First-principles data

HSE run on BaZn(CN₂)₂ (space group Pbca) finished: electronic permittivity = 3.29, refractive index = 1.81, birefringence = 0.161, reflectance below the gap = 0.084, electronic polarisability = 12.6 Å³ per formula unit